First-principles data

Crystal; Method; Remark; Ea (diffusion, incl. any defect formation) [eV]
diffusive transport of cobalt in the bulk of ruthenium; PBEsol; the same calculation in r2SCAN missed its lab check; 5.19